DFT results

With HSE06 on r2SCAN geometries, we obtain for an O atom (bonded to 1 In, 1 Ga and 2 Zn at 1.89 to 2.15 Å) in a-InGaZnO (In:Ga:Zn = 2:3:1) (undefected host, quenched structure no. 8) (remark: such values missed their lab check; a learned potential made the glass) a ¹⁷O quadrupole coupling constant (C_Q) of -2.74 MHz. Calculations on an O atom (bonded to 1 Ga and 2 Zn; 3.86 Å from the defect) at interstitial H (charge +1; as a hydroxyl; nearest metals Zn at 2.3 Å, Zn at 2.3 Å, Ga at 2.4 Å, Zn at 2.5 Å and Ga at 3.0 Å) in amorphous Ga-Zn-O with Ga:Zn = 1:1 with HSE06 on r2SCAN geometries (remark: such values missed their lab check; a learned potential made the glass) yield a ¹⁷O quadrupole coupling constant (C_Q) of 3.88 MHz. With LAK on r2SCAN geometries, we obtain for an O atom (bonded to 2 In and 2 Zn; to 1 In and 2 Zn without the defect; 3.32 Å from the defect) at interstitial H (charge -1; as a hydroxyl; nearest metals Zn at 2.4 Å, Zn at 2.5 Å, Zn at 2.8 Å, Zn at 2.8 Å and Zn at 2.8 Å) in amorphous In-Zn-O with In:Zn = 1:1 (remark: such values missed their lab check; a learned potential made the glass; it may ionize in a larger cell; metals trap two of the electrons, and in HSE06 such forms are almost never as stable as charge +1; the sign means little, as η is near 1) a ¹⁷O quadrupole coupling constant (C_Q) of 2.36 MHz. Calculations on an O atom (bonded to 2 In and 1 Ga; 3.83 Å from the defect) at interstitial H (charge -1; as a hydroxyl; nearest metals Ga at 2.3 Å, Ga at 2.6 Å, In at 2.6 Å, Ga at 2.7 Å and In at 2.7 Å) in amorphous In-Ga-O with In:Ga = 1:1 with HSE06 on r2SCAN geometries (remark: such values missed their lab check; a learned potential made the glass; metals trap two of the electrons, and in HSE06 such forms are almost never as stable as charge +1; includes a lasting rearrangement of the glass) yield a ¹⁷O quadrupole coupling constant (C_Q) of 5.44 MHz. Calculations on an O atom (neighbours Ga at 1.85 Å (which has 3 O), Ga at 1.90 Å (4 O), Ga at 1.90 Å (4 O); 1.91 Å from the defect) at an O vacancy holding one H (charge +1; as H on metal; the missing O was bonded to 3 Ga; nearest metals Ga at 1.8 Å, Ga at 1.9 Å, Ga at 2.5 Å, Zn at 3.4 Å and Zn at 3.6 Å) in amorphous Ga-Zn oxide (Ga:Zn = 1:2) with LAK on r2SCAN geometries (remark: such values missed their lab check; a learned potential made the glass; includes a lasting rearrangement of the glass) yield a ¹⁷O quadrupole coupling constant (C_Q) of 5.20 MHz and a quadrupole asymmetry parameter η of 0.38. With DFT-r2SCAN, we obtain for an O atom (bonded to 4 In; 2.88 Å from the defect) at an O vacancy holding one H (charge -1; as H on metal; the missing O was bonded to 3 In; nearest metals In at 1.9 Å, In at 2.0 Å, In at 2.4 Å, In at 3.0 Å and Ga at 3.5 Å) in amorphous In-Ga-Zn oxide (In:Ga:Zn = 3:2:1) (remark: such values missed their lab check; a learned potential made the glass; metals trap two of the electrons, and in HSE06 such forms are almost never as stable as charge +1) a ¹⁷O quadrupole coupling constant (C_Q) of -2.89 MHz and a quadrupole asymmetry parameter η of 0.66. With LAK on r2SCAN geometries, we obtain for an O atom (bonded to 1 In and 2 Ga; to 2 In and 2 Ga without the defect; 2.98 Å from the defect) at interstitial H (charge -1; as a hydroxyl; nearest metals In at 2.8 Å, In at 2.9 Å, Ga at 2.9 Å, In at 3.0 Å and In at 3.1 Å) in amorphous In-Ga-O with In:Ga = 2:1 (remark: such values missed their lab check; a learned potential made the glass; metals trap two of the electrons, and in HSE06 such forms are almost never as stable as charge +1; includes a lasting rearrangement of the glass; the sign means little, as η is near 1) a ¹⁷O quadrupole coupling constant (C_Q) of -3.94 MHz. With HSE06 on r2SCAN geometries, we obtain for an O atom (bonded to 2 In, 1 Ga and 1 Zn; 3.69 Å from the defect) at an O vacancy with one H 4.0 Å away (charge -1; as H on metal; the missing O was bonded to 1 In, 1 Ga and 1 Zn; the metals nearest to the vacant site are Ga at 1.4 Å, In at 1.7 Å, Zn at 2.2 Å, Zn at 3.3 Å and In at 3.5 Å) in amorphous-phase InGaZnO₄ (remark: such values missed their lab check; a learned potential made the glass; metals trap two of the electrons, and in HSE06 such forms are almost never as stable as charge +1) a ¹⁷O quadrupole coupling constant (C_Q) of -2.63 MHz.